O3Ti2 [C2/c] by r2SCAN+U → elastic shear modulus 72 GPa, elastic modulus 191 GPa [measured: O3Ti2 (R-3c): shear modulus = 94.5 GPa]
BeFe2SiY [I4mm] by r²SCAN → elastic shear modulus 50 GPa, elastic modulus 130 GPa
κ-Al2O3 by r²SCAN → elastic shear modulus 117 GPa, elastic modulus 298 GPa [measured: Al2O3 (R-3c): shear modulus = 158 GPa (ceramic, 298 K, commercial grade AD-999); Al2O3 (corundum, R-3c): Young's modulus = 380 GPa (synthetic)]
CdFe2Te4 [P21] by r²SCAN → elastic shear modulus 9 GPa, elastic modulus 25 GPa